DFT results

formula	case	method	remark	²H quadrupole coupling constant C_Q [MHz]	η (EFG)
amorphous In-Ga oxide (In:Ga = 2:1)	H atom (neighbours In at 1.80 Å (which has 5 O), In at 2.03 Å (5 O); nearest O at 2.66 and 2.69 Å) at an O vacancy holding one H (charge -1; as H on metal; the missing O was bonded to 2 In and 2 Ga; nearest metals In at 1.9 Å, Ga at 2.1 Å, In at 2.2 Å, Ga at 2.3 Å and Ga at 3.4 Å)	r²SCAN	such values missed their lab check, which had only other elements; a learned potential made the glass; it may ionize in a larger cell; metals trap two of the electrons, and in HSE06 such forms are almost never as stable as charge +1; includes a lasting rearrangement of the glass	0.074	0.07
amorphous Ga-Zn-O with Ga:Zn = 1:5	H atom (neighbours Ga at 1.62 Å (which has 3 O), Zn at 1.89 Å (3 O); nearest O at 2.74 and 2.78 Å) at an O vacancy holding one H (charge +1; as H on metal; the missing O was bonded to 2 Ga and 1 Zn; nearest metals Ga at 1.7 Å, Zn at 2.0 Å, Ga at 2.9 Å, Zn at 3.1 Å and Ga at 3.4 Å)	LAK on r2SCAN geometries	such values missed their lab check, which had only other elements; a learned potential made the glass	0.064	0.31
amorphous Ga2O3	H atom (neighbours Ga at 1.52 Å (which has 3 O); nearest O at 2.53 and 2.55 Å) at an O vacancy holding one H (charge -1; as H on metal; the missing O was bonded to 3 Ga; nearest metals Ga at 1.6 Å, Ga at 1.9 Å, Ga at 2.1 Å, Ga at 3.2 Å and Ga at 3.4 Å)	r²SCAN	such values missed their lab check, which had only other elements; a learned potential made the glass; metals trap two of the electrons	0.082	0.03
amorphous InGaZnO_x (In/Ga/Zn molar ratio 2/1/3)	H atom (of a hydroxyl; nearest O at 0.986 and 1.89 Å; its O has Zn at 1.97 Å (which has 4 O), Zn at 1.97 Å (4 O), Zn at 2.10 Å (4 O)) at interstitial H (charge +1; as a hydroxyl; nearest metals Zn at 2.4 Å, Zn at 2.5 Å, Zn at 2.6 Å, Ga at 2.9 Å and Zn at 3.2 Å)	r²SCAN	such values missed their lab check, which had only other elements; a learned potential made the glass; includes a lasting rearrangement of the glass	0.235	0.01
amorphous In-Zn-O with In:Zn = 2:1	H atom (neighbours Zn at 1.97 Å (which has 5 O), In at 1.98 Å (5 O), Zn at 2.03 Å (4 O); nearest O at 2.47 and 2.54 Å) at interstitial H (charge -1; as H on metal; nearest metals Zn at 2.0 Å, In at 2.0 Å, Zn at 2.0 Å, Zn at 2.3 Å and Zn at 3.1 Å)	r²SCAN	such values missed their lab check, which had only other elements; a learned potential made the glass; it may ionize in a larger cell; usually not the lowest form at this charge	-0.029	0.58
amorphous In-Zn oxide (In:Zn = 1:1)	H atom (of a hydroxyl; nearest O at 1.009 and 1.64 Å; its O has In at 2.11 Å (which has 5 O), In at 2.28 Å (5 O), In at 2.36 Å (5 O)) at an O vacancy holding two H (charge +2; as one H on metal and a hydroxyl; the missing O was bonded to 3 In; nearest metals In at 1.9 Å, In at 2.3 Å, In at 2.7 Å, Zn at 3.3 Å and Zn at 3.4 Å)	LAK on r2SCAN geometries	such values missed their lab check, which had only other elements; a learned potential made the glass; includes a lasting rearrangement of the glass	0.176	0.12
amorphous Ga-Zn-O with Ga:Zn = 2:1	H atom (of a hydroxyl; nearest O at 0.977 and 2.31 Å; its O has Ga at 1.89 Å (which has 4 O), Zn at 2.15 Å (4 O), Zn at 2.15 Å (5 O)) at interstitial H (charge +1; as a hydroxyl; nearest metals Ga at 2.3 Å, Zn at 2.6 Å, Zn at 2.6 Å, Ga at 3.1 Å and Zn at 3.1 Å)	HSE06 on r2SCAN geometries	such values missed their lab check, which had only other elements; a learned potential made the glass	0.265	0.08
amorphous In-Ga-Zn oxide (In:Ga:Zn = 10:1:1)	H atom (neighbours In at 1.87 Å (which has 4 O), In at 1.87 Å (5 O); nearest O at 2.61 and 2.71 Å) at an O vacancy holding two H (charge 0; as two H on metals; the missing O was bonded to 2 In and 1 Ga; nearest metals In at 1.8 Å, In at 2.1 Å, Ga at 2.9 Å, In at 3.2 Å and In at 3.5 Å)	HSE06 on r2SCAN geometries	such values missed their lab check, which had only other elements; a learned potential made the glass	0.074	0.08
amorphous In-Ga-Zn oxide (In:Ga:Zn = 2:1:2)	H atom (neighbours In at 1.84 Å (which has 5 O), Zn at 2.12 Å (4 O), In at 2.30 Å (4 O); nearest O at 2.45 and 2.53 Å) at an O vacancy with one H 2.1 Å away (charge -1; as H on metal; the missing O was bonded to 3 In and 1 Zn; the metals nearest to the vacant site are Zn at 1.7 Å, In at 1.7 Å, In at 2.1 Å, In at 2.6 Å and Zn at 3.6 Å)	LAK on r2SCAN geometries	such values missed their lab check, which had only other elements; a learned potential made the glass; it may ionize in a larger cell; metals trap two of the electrons, and in HSE06 such forms are almost never as stable as charge +1	0.041	0.56
amorphous InGaZnO_x (In/Ga/Zn molar ratio 1/1/2)	H atom (of a hydroxyl; nearest O at 1.038 and 1.48 Å; its O has Ga at 1.90 Å (which has 4 O), In at 2.22 Å (6 O), In at 2.47 Å (6 O)) at interstitial H (charge -1; as a hydroxyl; nearest metals Ga at 2.3 Å, Ga at 2.4 Å, In at 2.8 Å, In at 2.8 Å and Zn at 2.9 Å)	HSE06 on r2SCAN geometries	such values missed their lab check, which had only other elements; a learned potential made the glass; it may ionize in a larger cell; metals trap two of the electrons, and in HSE06 such forms are almost never as stable as charge +1; includes a lasting rearrangement of the glass	0.118	0.23
amorphous InGaZnO_x (In/Ga/Zn molar ratio 2/3/1)	H atom (of a hydroxyl; nearest O at 1.008 and 1.54 Å; its O has Ga at 2.03 Å (which has 6 O), Zn at 2.12 Å (5 O), In at 2.20 Å (6 O)) at interstitial H (charge -1; as a hydroxyl; nearest metals Zn at 2.3 Å, Zn at 2.4 Å, In at 2.6 Å, Ga at 2.6 Å and Ga at 2.7 Å)	HSE06 on r2SCAN geometries	such values missed their lab check, which had only other elements; a learned potential made the glass; metals trap two of the electrons, and in HSE06 such forms are almost never as stable as charge +1; includes a lasting rearrangement of the glass	0.170	0.07
amorphous InGaZnO_x (In/Ga/Zn molar ratio 1/3/6)	H atom (neighbours Ga at 1.60 Å (which has 3 O), Zn at 1.93 Å (3 O); nearest O at 2.55 and 2.61 Å) at an O vacancy holding two H (charge 0; as two H on metals; the missing O was bonded to 2 Ga and 1 Zn; nearest metals Ga at 1.8 Å, Ga at 1.9 Å, Zn at 2.5 Å, Ga at 2.6 Å and Zn at 3.2 Å)	LAK on r2SCAN geometries	such values missed their lab check, which had only other elements; a learned potential made the glass	0.065	0.32
amorphous In2O3	H atom (of a hydroxyl; nearest O at 0.989 and 1.73 Å; its O has In at 2.15 Å (which has 5 O), In at 2.17 Å (5 O), In at 2.52 Å (6 O)) at an O vacancy holding two H (charge +2; as one H on metal and a hydroxyl; the missing O was bonded to 4 In; nearest metals In at 2.0 Å, In at 2.3 Å, In at 2.4 Å, In at 2.9 Å and In at 4.0 Å)	HSE06 on r2SCAN geometries	such values missed their lab check, which had only other elements; a learned potential made the glass	0.222	0.09
amorphous In-Ga oxide (In:Ga = 1:5)	H atom (neighbours Ga at 1.61 Å (which has 4 O); nearest O at 2.43 and 2.59 Å) at an O vacancy with two H 3.9 and 4.1 Å away (charge 0; as two H on metals; the missing O was bonded to 3 Ga; the metals nearest to the vacant site are Ga at 2.1 Å, Ga at 2.1 Å, Ga at 2.8 Å, Ga at 2.9 Å and Ga at 2.9 Å)	HSE06 on r2SCAN geometries	such values missed their lab check, which had only other elements; a learned potential made the glass; includes a lasting rearrangement of the glass	0.059	0.17
amorphous Ga-Zn-O with Ga:Zn = 1:1	H atom (neighbours Zn at 1.65 Å (which has 3 O), Zn at 1.72 Å (3 O); nearest O at 2.84 and 2.85 Å) at interstitial H (charge -1; as H on metal; nearest metals Zn at 1.7 Å, Zn at 1.7 Å, Zn at 3.2 Å, Ga at 3.3 Å and Ga at 3.3 Å)	r²SCAN	such values missed their lab check, which had only other elements; a learned potential made the glass; usually not the lowest form at this charge	0.058	0.51
amorphous InGaZnO4 of low density (5.24 g/cm³)	H atom (neighbours Zn at 1.62 Å (which has 2 O), Zn at 1.69 Å (3 O); nearest O at 2.60 and 2.69 Å) at an O vacancy with one H 2.4 Å away (charge -1; as H on metal; the missing O was bonded to 1 Ga and 2 Zn; the metals nearest to the vacant site are Zn at 1.5 Å, Ga at 1.6 Å, Zn at 1.6 Å, Zn at 3.5 Å and Ga at 3.6 Å)	LAK on r2SCAN geometries	such values missed their lab check, which had only other elements; a learned potential made the glass; metals trap two of the electrons, and in HSE06 such forms are almost never as stable as charge +1	0.081	0.17